Computed values

Calculations on Cs2CaHgCl6 (space group Fm-3m) with r2SCAN+rVV10 yield a Cs 5p electron count per atom (filled states) of 6.0, a band center ε_5p − E_VBM of occupied Cs states of -6.02 eV, a Hg 5d electron count per atom (filled states) of 10, a band center ε_5d − E_VBM of occupied Hg states of -4.93 eV, a Cl 3p electron count per atom (filled states) of 5.7 and a band center ε_3p − E_VBM of occupied Cl states of -1.14 eV.
Calculations on C18H11F (space group P2_1) with r2SCAN+rVV10 yield an electron effective mass along the b axis of 2.0 m_e and an electron effective mass perpendicular to the bc plane of 16 m_e.
Calculations on MgTi2CrIr2Al2 (space group P-4m2) with r2SCAN yield a Ti 3d electron count per atom (filled states) of 3.0, an occupied Ti 3d band centre relative to E_F of -2.57 eV, a Cr 3d electron count per atom (filled states) of 5.2, an occupied Cr 3d band centre relative to E_F of -2.23 eV, an Ir 5d electron count per atom (filled states) of 8.1 and an occupied Ir 5d band centre relative to E_F of -3.78 eV.
Calculations on the copper gallium ruthenium oxide Cu2GaRuO4 (space group P-3m1) with r2SCAN yield an average Cu Bader charge of 0.59 e, an average Ga Bader charge of 1.99 e, an average Ru Bader charge of 1.49 e and an average O Bader charge of -1.17 e.